Within DFT-r2SCAN, the Σ75 (7-51)[11-2] symmetric tilt grain boundary in fluorite NiSi2 (remark: a lower structure may exist; may depend on the cell's size) is found to have a closest Ni-Ni approach of 2.53 Å, a nearest-neighbour Ni–Si spacing (minimum) of 2.19 Å and a closest Si-Si approach of 2.29 Å.